First-principles data

Within OFR2, Hg1 Li2 S3 Se1 Si1 (No. 8) (Cm ordering, 50% unlike pairs) is found to have a calculated band gap of 2.14 eV.
Ca1 O6 Sn1 Te1 (No. 149) (uniaxial [1-100] strain of +3%) was studied in SG4, where its mean atomic volume equals 13.7 Å³ per atom.
Within PET-MAD-S 1.6 (machine-learned potential), C3 N1 V2 Zr2 (No. 166) is found to have an elastic modulus C<sub>44</sub> of 189.1 GPa, a polycrystalline Poisson's ratio ν (Hill average) of 0.206, a longitudinal sound velocity v<sub>l</sub> (polycrystalline) of 8.542 km/s, a transverse acoustic velocity v<sub>T</sub> in polycrystalline form of 5.199 km/s and a Debye temperature (elastic) of 773.7 K.
Ir1 O6 Sr2 Zr1 (No. 12) was studied in r2SCAN, where its mean atomic volume equals 13.1 Å³ per atom.